Within HSE06@PBE, Al$_{2}$Ga$_{2}$P$_{3}$N (Fmm2) is found to have a calculated band gap of 1.88 eV.
ScInN2 (P4/mmm) was studied in HSE06, where its calculated smallest direct gap equals 1.787 eV.
FeMoCsP$_{2}$ (I$\bar{4}$m2) was studied in PBE, where its formation energy equals -0.41 eV/atom.
Within PBE+D3(BJ), a 2D sheet of Pt$_{2}$S$_{2}$SeTe (P3m1) (thickness 1 layer) is found to have a cleavage energy of 0.77 J/m2.
Within LDA (VWN), a 2D sheet of ReMoS$_{4}$ (C2/m) (thickness 1 layer) is found to have a density of states within about 0.2 eV of the Fermi level of 0.507 states/eV per atom.
A 2D sheet of TaS$_{2}$ (R$\bar{3}$m) (2-layer stack) was studied in optB88-vdW, where its density of states at the Fermi level equals 0.492 states/eV per atom.
Within PBEsol, a neutral P vacancy in MgTi2P2O10 (P21/c) (30-atom cell) is found to have a net spin moment of the cell of 1 μB and a largest spin moment on one atom of 0.381 μB.
Within PBE, neutral $\mathrm{V_{F}}$ in matlockite (PbFCl) (supercell size: 24 atoms, reference: pure elements) is found to have a formation energy of 4.83 eV.
BiK$_{2}$SbO$_{6}$ (R3) was studied in r²SCAN (remark: doubtful: it includes the strain energy of another functional's geometry), where its energy of mixing from KSbO3 and KBiO3 in the R-3 structure equals 3.142 meV/atom.
Within PET-MAD-S 1.6 (machine-learned potential), In$_{3}$MgAg$_{8}$La$_{4}$ (Pm$\bar{3}$m) (remark: doubtful: the cell and its end members may not have kept one structure) is found to have an energy of mixing from LaAg2In and LaAg2Mg in the Fm-3m structure of 0.061 meV/atom.
Within PBE, the (111) surface of AuIn2 (Fm-3m) (15.1 Å film) (remark: doubtful: it includes the strain energy of another functional's geometry) is found to have a surface energy of 0.46 J/m2.
Within PBE, the (001) surface of ferruccite (NaBF4) (Cmcm) (3.5 Å film) is found to have a surface energy of 0.14 J/m2.
PdPtTe$_{4}$ (P2$_{1}$/c) was studied in PBEsol, where its bulk modulus equals 98 GPa.
BiNaS$_{2}$ (Fdd2) was studied in PET-MAD-S 1.6 (machine-learned potential), where its volume equals 23.9 Å³/atom.
TaRu3 (Pm-3m) was studied in r²SCAN, where its lattice constant a equals 3.877 Å.
a (010)-oriented TiHfO$_{4}$ surface (P2$_{1}$/m) (film 3.8 angstroms in thickness) was studied in PBEsol, where its surface energy equals 0.50 J/m2.
AlGaNAs (P3m1) was studied in PBE, where its lattice constant a equals 3.617 Å and its lattice constant c equals 6.025 Å.
TiHfPbCaO$_{6}$ (Pm) was studied in MACE-MPA-0 (machine-learned potential), where its bulk modulus equals 120 GPa.
Within r²SCAN, HgCdPbSeTe$_{2}$ (Cm) is found to have a mean electron effective mass of 0.25 m_e.
Within PBE+D3, a 2D sheet of Bi$_{3}$SbTe$_{6}$ (remark: doubtful) is found to have an ionization energy of 5.30 eV.
Within r²SCAN, neutral $\mathrm{Li_{i}}$ in 4H-Ge (supercell size: 32 atoms, reference: pure elements) (remark: doubtful) is found to have a formation energy of 0.10 eV.
Within PBEsol, Fe (Fm$\bar{3}$m) (remark: doubtful) is found to have a density of states within about 0.2 eV of the Fermi level of 1.635 states/eV per atom, a mean Fermi velocity of 3.707 10⁵ m/s, a largest spin moment on one atom of 0.093 μB and a spin polarisation near the Fermi level of -0.22 %. When Fe (fcc, Fm-3m) is measured, the ordered moment is 0.7 μB (for Fe, metastable fcc phase).
PdPtCo$_{2}$Si$_{2}$ (P$\bar{4}$m2) was studied in PBE, where its elastic constant C33 equals 327.1 GPa, its elastic constant C44 equals 52.46 GPa and its Poisson's ratio (Hill average) equals 0.333.
$\mathrm{Cd_{Mg}}$ (site 3 of 3) in Al$_{3}$Mg$_{5}$ (C2) (Cd doping level: 5%) was studied in LDA, where its lattice constant a equals 6.038 Å, its lattice constant b equals 8.547 Å, its lattice constant c equals 6.706 Å, its mean distance from the doped site to its 12 nearest neighbours equals 3.004 Å and its change in volume per atom equals -0.284 %.